First-principles data

Q: What does optB88-vdW//rev-vdW-DF2 give for Ru(PhEt)(chd) adsorbed on Ru(0001) precovered with 7.5 NH per nm² (1.59 nm² cell, PhEt: ethylbenzene, chd: 1,3-cyclohexadiene) (remark: the same calculation in rev-vdW-DF2 missed its lab check on clean surfaces; it binds differently on the clean surface)?
A: The change in adsorption energy from the clean surface (positive if weaker) is 0.63 eV.